First-principles data

L12 ZrRh3, under biaxial strain of +1.2% in the (111) plane by HSE06 => theoretical band gap 0.0 eV
CaO2 [Cmcm, #63], under biaxial strain of +3% in the (001) plane by TASK => theoretical band gap 4.0 eV
As4Se3 [R-3m], at 3 GPa by vdW-DF-cx => theoretical band gap 0.0 eV
Na2SrSbH [P4/mmm, #123] by HSE06 => theoretical band gap 0.9 eV
Cu2InAlS4 [I-42m, #121], -3% [001] uniaxial strain by LDA => theoretical band gap 0.4 eV
ZnSiAs2 [Pna2_1, #33] by HISS => theoretical band gap 2.0 eV [expt.: ZnSiAs2 (chalcopyrite, I-42d): band gap = 1.7 eV (300 K, direct)]
Cs2NaTa3O9 [P-3m1, #164] by HSE06 => theoretical band gap 3.3 eV
zinc blende CdTe by GW (G0W0 from r2SCAN) => theoretical band gap 1.6 eV [expt.: band gap = 1.44 eV (β, 300 K)]